Computed values

With RPBE//rev-vdW-DF2, we obtain for the reaction Si2H6* → 2 SiH3* on Si-terminated tetragonal MoSi2(112) precovered with 7.3 O per nm² (1.24 nm² of surface per periodic cell) (remark: the surface itself rearranges; the layer rearranges into a lower form than its reference; the layer has a lower arrangement that the search missed; counts from the reactant's rearranged layer; may include a further rebuilding of the surface; DFT didn't follow the whole path) a reverse activation barrier from the separately adsorbed products of 2.26 eV.